Simulation summary

GaAs in F-43m, Si on Ga's site at the Ga core of the perfect 60° dislocation, Burgers vector 1/2⟨110⟩, line along ⟨110⟩, glide plane (111), core structure: glide set, with a 5/7 ring and a single period, one defect per 16.0 Å of line / HSE06 on r2SCAN geometries (remark: not checked against measurements) / stable q (core site, EF − EV = Eg/2): -1 e / most stable charge state in the bulk with the Fermi level at mid-gap: 1 e